At the PBEsol level, MoIr3Co2 (space group P-1) shows a cell length a of 2.677 angstrom, a unit-cell edge length b of 4.542 angstrom, a unit-cell parameter c of 7.005 angstrom, a ρ of 16.69 g cm⁻³, a mean nearest-neighbour distance of 2.600 angstrom and an average distance d_avg from Mo to the 12 nearest atoms of 2.622 angstrom.
At the HSE06 level, the (100) surface of Ca3Ag2 (space group P4/mbm) (16.0 Å film) (remark: doubtful) shows an electronic density of states near the Fermi level (within about 0.2 eV) of 0.573 states/eV per atom.